DFT results

Fe₅Co₆Ga (Immm, orthorhombic) was studied in r2SCAN, where its K0 equals 203 GPa.

Within r2SCAN, ZrGa26As27 (F-43m) is found to have a K0 of 71 GPa.

Within r2SCAN, hexagonal antiperovskite Ba₃SbN is found to have a K0 of 29 GPa.

B2 CoGa (Pm3̄m, cubic) was studied in PBEsol, where its K0 equals 202 GPa.

MgPd14Pt (P4/mmm) was studied in r2SCAN, where its K0 equals 179 GPa.

Within r2SCAN, B2 IrAl is found to have a K0 of 253 GPa.

Within r2SCAN, Mg₂TaIr₃ (P3̄m1, trigonal) is found to have a K0 of 211 GPa.

Within r2SCAN, PrCu2Si2 (I4/mmm) is found to have a K0 of 118 GPa.